DFT results

hybrid DFT (HSE06) run on HfMgO3 (space group R-3, No. 148) finished: computed direct band gap = 6.78 eV, computed band-gap energy (incl. SOC) = 6.74 eV
r2SCAN+rVV10 run on Mg2TeSe (space group R3m, No. 160) finished: E_f = -1.2 eV/atom
DFT (r2SCAN) run on Rh3Ni (space group P63/mmc, No. 194), (0001) surface finished: surface energy σ = 2.1 J m⁻²
r2SCAN+U+rVV10 run on MoO5P (space group P4/n, No. 85) finished: E_f = -2.2 eV/atom
DFT (r2SCAN) run on NiNb2Si2 (space group P4/mbm, No. 127), (221) surface, spin polarization neglected finished: vacuum work function = 4.5 eV
Meep, on r2SCAN run on Zr3O (space group Cmmm) finished: dense L/S contrast of the mask = 93.5 %, reticle-induced offset in best focus between two pitches = 10.4 nm
G0W0 from r2SCAN run on MoTa2Ti (space group F-43m, No. 216) finished: hot-electron lifetime at 2 eV (G0W0) = 6.5 fs, G₀W₀ IMFP for 2 eV electrons = 3.3 nm, G₀W₀ IMFP for 5 eV electrons = 0.5 nm, inelastic lifetime τ of 2 eV holes in the G0W0 approximation = 2.9 fs, G0W0 hole inelastic mean free path at 2 eV = 0.9 nm
DFT (r2SCAN) run on Zr4Re2N (space group Fd-3m) finished: root-mean-square band velocity at EF = 2.27 10⁵ m/s, plasma frequency ωp along a = 2.25 eV, b-axis plasma frequency = 2.25 eV, intraband plasma frequency for c-axis polarisation = 2.25 eV
Boltzmann equation in r2SCAN+rVV10 run on Ac3AlSe6 (space group Cmc21) finished: off-diagonal share of the lattice thermal conductivity at 300 K from r2SCAN Boltzmann transport = 6.25 %, ratio of κL in the most conductive direction to that in the least conductive at 300 K (Boltzmann transport, r²SCAN) = 1.34, worst-direction phonon thermal conductivity kph at 300 K (Boltzmann transport, r2SCAN) = 1.53 W/mK, r2SCAN Boltzmann-equation mean phonon linewidth relative to frequency at 300 K = 1.41 %, average κ_lat (r2SCAN+vdW, 300 K) = 1.8 W/mK
Meep, on r2SCAN with the gap of HSE06 run on Ba2SrUO6 (space group R-3) finished: wire-grid polarization extinction ratio (PER) at 193 nm = 7.0 dB, WGP transmittance T at λ = 193 nm = 64 %
Boltzmann equation in the hybrid HSE06 run on AlInO3 (space group P63/mmc, No. 194), temperature: 300 finished: average κL at 300 K (HSE06, BTE) = 27.36 W/mK, lowest principal lattice thermal conductivity (LTC) at 300 K from an HSE06 phonon BTE calculation = 24.50 W/mK, ratio of κL along the most conductive direction to that along the least conductive at 300 K (Boltzmann transport, HSE06) = 1.17, average phonon linewidth as a percentage of frequency at 300 K from a BTE calculation at the HSE06 level = 1.08 %, fractional contribution of the wave-like channel to κph at T = 300 K (BTE, HSE06 force constants) = 1.03 %
Meep, on r2SCAN run on Fe3Si (space group Fm-3m, No. 225) finished: dense L/S contrast of the mask = 98.1 %, reticle-induced offset in best focus between two pitches = 5.6 nm
DFT (r2SCAN) run on Sc2HfN3 (space group C2/m) finished: elastic shear modulus = 183 GPa, Young's modulus of elasticity = 435 GPa
DFT (r2SCAN) run on Al5Sb3Te3 (space group Cm, No. 8) finished: volume = 31 Å³ per atom
DFT (r2SCAN) run on PtPd5Ca4P6 (space group Immm, No. 71) finished: elastic shear modulus = 47 GPa, Young's modulus of elasticity = 125 GPa
r2SCAN+U run on W2InNiO8 (space group P1, No. 1) finished: elastic shear modulus = 70 GPa, Young's modulus of elasticity = 184 GPa